First-principles data

amorphous indium gallium zinc oxide with an atomic ratio of In:Ga:Zn = 5:1:3, O atom (bonded to 1 In and 2 Ga; 3.12 Å from the defect) at an O vacancy with one H 2.4 Å away (charge -1; as H on metal; the missing O was bonded to 2 In, 1 Ga and 1 Zn; the metals nearest to the vacant site are In at 1.5 Å, In at 1.8 Å, Zn at 2.6 Å, Ga at 2.9 Å and Zn at 3.7 Å) by HSE06 on r2SCAN geometries (remark: such values missed their lab check; a learned potential made the glass; it may ionize in a larger cell; metals trap two of the electrons, and in HSE06 such forms are almost never as stable as charge +1) -> ¹⁷O quadrupole coupling constant (C_Q) 5.36 MHz
clean Ta(110), ordered monolayer of the phosphonic acid C11H25O4P (R-PO(OH)2 → RPO3H* + ½ H2, R = 11-hydroxyundecyl), coverage 4.35 molecules nm⁻², 1 per surface cell by rev-vdW-DF2 -> n(gauche) for the tail bonds 0 per cell, average number of bonds to the surface 2 per molecule, mean d(O_mol–Ta_surf) 2.13 angstrom